{"compound": "Ba3SrLa4N4Se4", "space_group": "No. 1", "method": "SOGGA", "remark": "doubtful: it includes the strain energy of another functional's geometry", "energy of mixing from BaLaNSe and SrLaNSe in the Pca21 structure [meV/atom]": 7.977}
{"compound": "BaSrLa2N2Se2", "space_group": "No. 7", "method": "sX-LDA", "remark": "doubtful: it includes the strain energy of another functional's geometry", "energy of mixing from BaLaNSe and SrLaNSe in the Pca21 structure [meV/atom]": 10.84}